Calculated properties

At the DFT-LDA level, monoclinic TlInTe (space group C2/m) shows a density of states within about 0.2 eV of the Fermi level of 0.142 states/eV per atom.
According to DFT (PBEsol), hexagonal Rh$_{4}$Co$_{5}$Ni (space group P$\bar{6}$m2) has a density of states within about 0.2 eV of the Fermi level of 1.275 states/eV per atom, a spin polarisation near the Fermi level of -11.81 % and a largest spin moment on one atom of 1.738 μB.
According to HSE06 hybrid DFT, orthorhombic HfVAl$_{2}$N$_{2}$ (space group Amm2) has a density of states within about 0.2 eV of the Fermi level of 0.420 states/eV per atom.
According to WC, tetragonal ScInB$_{2}$N$_{4}$ (space group P4/mmm) has a density of states within about 0.2 eV of the Fermi level of 0.215 states/eV per atom.
According to HSE06 hybrid DFT, tetragonal SmMn$_{2}$Ge$_{2}$ (space group I4/mmm) has a density of states within about 0.2 eV of the Fermi level of 0.377 states/eV per atom, a spin polarisation near the Fermi level of 42.61 % and a largest spin moment on one atom of 5.768 μB.
At the TM level, tetragonal MgTiGa$_{2}$ (space group P4/mmm) shows a density of states within about 0.2 eV of the Fermi level of 0.358 states/eV per atom and a mean Fermi velocity of 5.447 10⁵ m/s.
At the HSE12s level, tetragonal TiRh (space group P4/mmm) (-3% [001] uniaxial strain) (remark: doubtful: the average over energy may be far from the value at the Fermi level itself, and can even change the other way) shows a density of states within about 0.2 eV of the Fermi level of 0.802 states/eV per atom.
At the DFT-LDA level, trigonal Fe$_{2}$Al$_{3}$ (space group P$\bar{3}$m1) (keeping the Fe$_{2}$Ga$_{3}$ lattice) shows a density of states within about 0.2 eV of the Fermi level of 1.171 states/eV per atom, a spin polarisation near the Fermi level of -41.31 % and a largest spin moment on one atom of 1.225 μB.
According to rev-vdW-DF2, rhombohedral Sn$_{3}$Te$_{4}$ (space group R$\bar{3}$m) has a density of states within about 0.2 eV of the Fermi level of 0.555 states/eV per atom.
According to HSE06 hybrid DFT, rhombohedral Cd$_{4}$SnSTe$_{4}$ (space group R$\bar{3}$m) has a density of states within about 0.2 eV of the Fermi level of 0.117 states/eV per atom.
At the r2SCAN meta-GGA level, NiGe2SeTe2 (space group I4/mmm) (remark: not the ground state; doubtful) shows a density of states within about 0.2 eV of the Fermi level of 0.529 states/eV per atom.
According to DFT (PBEsol), monoclinic Y$_{2}$Mn$_{2}$Ga$_{2}$Si (space group C2/m) has a density of states within about 0.2 eV of the Fermi level of 0.665 states/eV per atom.
According to DFT (PBEsol), WC-type ruthenium monoboride (+0.8% [11$\bar{2}$0] uniaxial strain) has a density of states within about 0.2 eV of the Fermi level of 0.276 states/eV per atom, a mean Fermi velocity of 6.607 10⁵ m/s, an energy relative to the unstrained cell of 0.917 meV/atom and a uniaxial stress, positive in tension of 3.721 GPa.
According to DFT-LDA, cubic Zr$_{4}$BN$_{3}$ (space group Pm$\bar{3}$m) has a density of states within about 0.2 eV of the Fermi level of 0.323 states/eV per atom.
At the DFT (PBEsol) level, NiTi2S4 (space group C2/m) (at 2 GPa) shows a density of states within about 0.2 eV of the Fermi level of 0.321 states/eV per atom.
According to SOGGA, MnFe3PtNi (space group Pmm2) (remark: doubtful) has a density of states within about 0.2 eV of the Fermi level of 0.915 states/eV per atom, a spin polarisation near the Fermi level of -15.34 % and a largest spin moment on one atom of 2.613 μB.
At the DFT (PBEsol) level, Ba2IrAl (space group R3m) shows a density of states within about 0.2 eV of the Fermi level of 0.978 states/eV per atom, a mean Fermi velocity of 2.355 10⁵ m/s, a shear modulus (Hill average) of 5.16 GPa, a Young's modulus (Hill average) of 14.25 GPa, an elastic constant C11 of 47.81 GPa and an elastic constant C12 of 35.49 GPa.
According to BLYP, AgCu5 (space group P-62m) has a density of states within about 0.2 eV of the Fermi level of 0.306 states/eV per atom, a shear modulus (Hill average) of 32.65 GPa, a Young's modulus (Hill average) of 90.00 GPa, an elastic constant C11 of 160.7 GPa, an elastic constant C12 of 110.0 GPa and an elastic constant C13 of 91.08 GPa.
At the r2SCAN+rVV10 level, hexagonal Sr$_{2}$NiAg (space group P6$_{3}$/mmc) shows a density of states within about 0.2 eV of the Fermi level of 0.732 states/eV per atom.
According to r2SCAN meta-GGA, trigonal Ag$_{2}$SnP$_{2}$ (space group P$\bar{3}$m1) has a density of states within about 0.2 eV of the Fermi level of 0.378 states/eV per atom.
At the TM level, hexagonal ScTiNi$_{4}$Al$_{2}$ (space group P$\bar{6}$m2) shows a density of states within about 0.2 eV of the Fermi level of 0.824 states/eV per atom.
According to DFT (PBEsol), LaV2Si2C (space group P4/mmm) (+2.4% shear strain between [100] and [001]) has a density of states within about 0.2 eV of the Fermi level of 0.613 states/eV per atom, an energy relative to the unstrained cell of 3.136 meV/atom and a shear stress of 2.755 GPa.
According to DFT (PBEsol), orthorhombic MgNb$_{3}$Ir$_{2}$NiIn$_{2}$ (space group Amm2) has a density of states within about 0.2 eV of the Fermi level of 0.519 states/eV per atom, a shear modulus (Hill average) of 77.19 GPa, a Young's modulus (Hill average) of 203.1 GPa, a Poisson's ratio (Hill average) of 0.316, a longitudinal speed of sound in a polycrystal of 5.094 km/s and a transverse speed of sound in a polycrystal of 2.645 km/s.
At the MN12-SX level, cubic MgTaCo$_{2}$ (space group Fm$\bar{3}$m) (keeping the MgTaIr$_{2}$ lattice) shows a density of states within about 0.2 eV of the Fermi level of 0.511 states/eV per atom, a spin polarisation near the Fermi level of 10.33 % and a largest spin moment on one atom of 1.740 μB.
According to DFT-LDA, BaIr2Ga5 (space group Immm) has a density of states within about 0.2 eV of the Fermi level of 0.432 states/eV per atom.
At the DFT (PBEsol) level, Sc4PtNi2Al (space group R-3m) shows a density of states within about 0.2 eV of the Fermi level of 0.697 states/eV per atom, a shear modulus (Hill average) of 39.17 GPa, a Young's modulus (Hill average) of 105.3 GPa, an elastic constant C11 of 172.1 GPa, an elastic constant C12 of 93.71 GPa and an elastic constant C13 of 79.04 GPa.
At the N12 level, tetragonal MgAu$_{4}$In$_{2}$ (space group I4/mmm) shows a density of states within about 0.2 eV of the Fermi level of 0.282 states/eV per atom.
According to r2SCAN meta-GGA, rhombohedral Ti$_{3}$MoCu$_{3}$ (space group R3m) (at a pressure of 4.5 GPa) has a density of states within about 0.2 eV of the Fermi level of 0.829 states/eV per atom.
According to TASK, tetragonal RaCrS$_{2}$ (space group P4/nmm) (under biaxial strain of +4.5% in the (001) plane, other dimensions fixed) has a density of states within about 0.2 eV of the Fermi level of 0.199 states/eV per atom, a spin polarisation near the Fermi level of 100 % and a largest spin moment on one atom of 3.877 μB.
According to rVV10, hexagonal GaNbCN (space group P$\bar{6}$m2) has a density of states within about 0.2 eV of the Fermi level of 0.564 states/eV per atom.
At the revTPSS level, tetragonal La$_{4}$O$_{3}$ (space group I4/mmm) shows a density of states within about 0.2 eV of the Fermi level of 0.681 states/eV per atom.
According to TASK, tetragonal CrMo$_{7}$ (space group P4/mmm) has a density of states within about 0.2 eV of the Fermi level of 0.518 states/eV per atom.